Simulation summary

Calculations on monoclinic InCl₄ (C2/m) with r2SCAN+rVV10 yield a volume of 31 A^3/atom.
Calculations on NpFe2Ge2 (C2/m) with r2SCAN meta-GGA yield a Np 6d contribution to N(EF) in states per eV per Np atom of 0.51, a Np 5f contribution to N(EF) in states per eV per Np atom of 0.27, a Fe 3d contribution to N(EF) in states per eV per Fe atom of 0.66, a Ge 4s contribution to N(EF) in states per eV per Ge atom of 0.013 and a Ge 4p contribution to N(EF) in states per eV per Ge atom of 0.17.
With HSE06 hybrid DFT, we obtain for tetragonal Tl₅Te₂Cl (I4/mcm) a calculated minimum direct band gap of 0.24 eV, a calculated Eg^SOC of 0.09 eV and a calculated minimum direct band gap with spin-orbit coupling of 0.10 eV.
Calculations on elpasolite CuKCs₂F₆ with r2SCAN shifted to the HSE06 gap yield a refractive index n (λ → ∞) of 1.56, an optical dielectric constant of 2.43, a refractive index at 589 nm of 1.58, an Abbe coefficient of 36, an optical absorption edge at 1 μm⁻¹ (direct transitions only) of 4.32 eV and a calculated absorption edge offset above Eg of 0.00 eV.
With r2SCAN meta-GGA, we obtain for orthorhombic SnGa₆Cu₆ (Immm) a number of 3d electrons per copper atom in filled states of 9.7, an occupied Cu 3d band centre relative to EF of -3.65 eV, a number of 4s electrons per gallium atom in filled states of 1.2, an occupied Ga 4s band centre relative to EF of -6.36 eV, a number of 4p electrons per gallium atom in filled states of 2.3 and an occupied Ga 4p band centre relative to EF of -4.27 eV.
Calculations on orthorhombic Ga₉Zn₂Y₃ (Immm) with r2SCAN meta-GGA yield an incompressibility of 82 GPa.
With r2SCAN meta-GGA, we obtain for monoclinic NpYBa₂O₆ (C2/m) a convex hull distance ΔE_hull of 0.0 meV/atom, an atomization energy per atom of 6.42 eV per atom, a crystal density of 7.07 g/cc and an E_form (SOC) of -3.480 eV per atom.
Calculations on NaCl-type MnTe with r2SCAN+rVV10 yield a number of 3d electrons per manganese atom in filled states of 5.4, a band center ε_3d − E_VBM of occupied Mn states of -3.62 eV, a number of 5s electrons per tellurium atom in filled states of 1.9, a band center ε_5s − E_VBM of occupied Te states of -11.57 eV, a number of 5p electrons per tellurium atom in filled states of 5.0 and a band center ε_5p − E_VBM of occupied Te states of -3.17 eV.
Calculations on tetragonal EuCa₂NaF₈ (I4/mmm) with HSE06 hybrid DFT yield a calculated E_gap of 5.3 eV.
Calculations on Cu7Zn2Al2 (Imm2) with r2SCAN meta-GGA yield a plasma energy ħω_p of 6.48 eV, a Fermi velocity vF (rms) of 9.09 ×10⁵ m/s, a ρ·λ of 11.2 ×10⁻¹⁶ Ω m², a minimum plasma frequency of 5.25 eV, a largest intraband plasma frequency of 7.50 eV and a ρλ along the most favorable axis of 8.74 ×10⁻¹⁶ Ω m².
Calculations on triclinic Nd(NO₃)₃·6H₂O (P1̄) with r2SCAN+rVV10 yield an effective hole mass 3° away from the [11̄0] direction of 17 m₀.
Calculations on Bi2MnF11 (C2/c) with r2SCAN+U yield a bismuth electric field gradient (Vzz) of -5.70 ×10²¹ V/m², a bismuth electric field gradient (EFG) asymmetry parameter of 0.79, a magnitude of the Bi quadrupole coupling constant of 58.1 MHz, a highest-frequency Bi NQR line of 9.18 MHz, a manganese electric field gradient (Vzz) of 3.30 ×10²¹ V/m² and a manganese electric field gradient (EFG) asymmetry parameter of 0.16.
Calculations on C26H22Br2N2O2 (P-1) with r2SCAN+rVV10 yield a mean atoms-in-molecules (AIM) basin volume for C of 10.0 Å^3, a mean atoms-in-molecules (AIM) basin volume for H of 5.6 Å^3, a mean atoms-in-molecules (AIM) basin volume for O of 14.9 Å^3, a mean atoms-in-molecules (AIM) basin volume for N of 10.8 Å^3 and a mean atoms-in-molecules (AIM) basin volume for Br of 43.5 Å^3.
Calculations on CsK2AgO2 (I4/mmm) with r2SCAN+rVV10 yield a cesium electric field gradient (Vzz) of -19.5 ×10²¹ V/m², a cesium electric field gradient (EFG) asymmetry parameter of 0.00, a magnitude of the Cs quadrupole coupling constant of 1.61 MHz, a highest-frequency Cs NQR line of 0.346 MHz, a potassium electric field gradient (Vzz) of 7.07 ×10²¹ V/m² and a potassium electric field gradient (EFG) asymmetry parameter of 0.00.
With r2SCAN meta-GGA, we obtain for tetragonal AgPdLa₆ (I4/mmm) a plasma energy ħω_p of 2.92 eV, a Fermi velocity vF (rms) of 2.86 ×10⁵ m/s, a ρ·λ of 18.3 ×10⁻¹⁶ Ω m², a minimum plasma frequency of 2.86 eV, a largest intraband plasma frequency of 2.95 eV and a ρλ along the most favorable axis of 16.9 ×10⁻¹⁶ Ω m².
With r2SCAN meta-GGA, we obtain for cubic Ba₄LiSb₃O₁₂ (Im3̄m) a mean atoms-in-molecules (AIM) basin volume for Li of 3.4 Å^3, a mean atoms-in-molecules (AIM) basin volume for Ba of 21.8 Å^3, a mean atoms-in-molecules (AIM) basin volume for Sb of 9.0 Å^3 and a mean atoms-in-molecules (AIM) basin volume for O of 13.5 Å^3.
With r2SCAN+rVV10, we obtain for rhombohedral PaCs₆O₆ (R3̄) a number of 5p electrons per cesium atom in filled states of 5.9, an occupied Cs 5p band centre relative to EF of -8.09 eV, a number of 6d electrons per protactinium atom in filled states of 1.8, an occupied Pa 6d band centre relative to EF of -2.10 eV, a number of 5f electrons per protactinium atom in filled states of 1.6 and an occupied Pa 5f band centre relative to EF of -1.13 eV.
With r2SCAN+SOC, we obtain for monoclinic CsGaBP₂O₉H (P2₁/c) a spin-splitting energy ΔE (VB) of 0.00 meV, a valence-band spin-splitting coefficient α of 0.00 eV Å, a spin splitting of the conduction band of 0.00 meV and a linear spin-splitting coefficient of the conduction band of 0.00 eV Å.
Calculations on Nb5Ni4P4 (I4/m) with r2SCAN meta-GGA yield an interband part of Im ε(ω) at a photon energy of 0.5 eV of 59, an interband part of Im ε(ω) at a photon energy of 0.75 eV of 51, an interband part of Im ε(ω) at a photon energy of 1 eV of 42, an interband part of Im ε(ω) at a photon energy of 1.25 eV of 33, an interband part of Im ε(ω) at a photon energy of 1.5 eV of 30 and an interband part of Im ε(ω) at a photon energy of 2 eV of 22.
Calculations on trigonal ordered Ba₀.₅Ca₀.₅PdGa (P3̄m1) with r2SCAN meta-GGA yield an interband part of Im ε(ω) at a photon energy of 3 eV of 5.1 and an interband part of Im ε(ω) at a photon energy of 5 eV of 4.1.
With r2SCAN meta-GGA, we obtain for monoclinic Ag₂RuCa₈ (Cm) a calculated E_gap of 0.0 eV.
Calculations on orthorhombic GaIrNb₂ (Pmmm) with r2SCAN meta-GGA yield a mean imaginary part of the interband dielectric function from 800 to 2500 nm of 32.
Calculations on tetragonal IrRu₂La₅ (I4/mcm) with r2SCAN meta-GGA yield a number of 5d electrons per iridium atom in filled states of 8.1 and an occupied Ir 5d band centre relative to EF of -2.08 eV.
Calculations on orthorhombic InCo₂Sm (Pmma) with r2SCAN meta-GGA yield a mean atoms-in-molecules (AIM) basin volume for Sm of 19.5 Å^3, a mean atoms-in-molecules (AIM) basin volume for Co of 14.4 Å^3 and a mean atoms-in-molecules (AIM) basin volume for In of 26.5 Å^3.